We ran harmonic transition-state theory on rev-vdW-DF2 on the reaction Mo(CH3)Br3* → MoBr3* + CH3* on Mo(110) (remark: this method missed its lab check on barriers; the path may rise further; only an estimate, as no saddle converged; a reactant or product has no intact minimum; further bonds break past the saddle) and found that its log10 of the forward rate constant in s⁻¹ (200 °C) is 11.9, its log10 of the forward rate constant in s⁻¹ (300 °C) is 12.0 and its log10 of the forward rate constant in s⁻¹ (400 °C) is 12.0.
When thermal ALD of NiSi2 on Si-terminated NiSi2(111) from Ni(dmap)2, then SiCl4, then H2 (doses: 10 Pa for 2 s then 100 Pa for 10 s then 100 Pa for 10 s, with 5 s purges, dmap: 1-dimethylamino-2-propoxide) is calculated with a mean-field microkinetic model on r²SCAN+rVV10//rev-vdW-DF2 (worse than guessing on published processes) (remark: this model missed its lab check; growth from the precursor alone may be false; the model has no sink for the precursor's carbon, so any that stays limits growth; some by-products' volatility is assumed; saturation is unsure, as dense layers rebuild the surface; no growth of NiSi2, with solid SiO2 favoured; that may be false, as this functional puts deposition too far uphill), the net Ni growth per cycle (100 °C) is 0.00 atoms/nm², the net Si growth per cycle (100 °C) is 0.00 atoms/nm², the net Ni growth per cycle (200 °C) is 0.00 atoms/nm² and the net Si growth per cycle (200 °C) is 0.00 atoms/nm².
When the etch step (*O)SiF3 + NH3(g) → *OH + SiF3(NH2)(g) (NH3 breaking the last Si-O back bond; once the site has reacted with 1 HF) on hydroxylated (0001) surface of α-quartz SiO2 with 9.7 geminal Si-OH groups per nm² (computational cell spanning 1.44 nm² in the surface plane) is calculated with RPBE//r²SCAN+rVV10 (remark: not checked against measurements; a better way to the gas may need less), the desorption energy of the gaseous product is 0.23 eV.
When one F atom replacing O in the W(001)/o-Hf0.5Zr0.5O2/W(001) structure (distance to the outermost electrode plane 2.1 Å, interface 1, neighbours: 2 Hf, 1 W, sheet density 7.5×10¹³ cm⁻²) is calculated with r²SCAN (remark: one site in one model), the number of Bader electrons that the electrode gains from the defect is 0.29, the length of the F atom's shortest bond, to Hf is 2.17 Å and the Bader charge of the F atom is -0.83 e.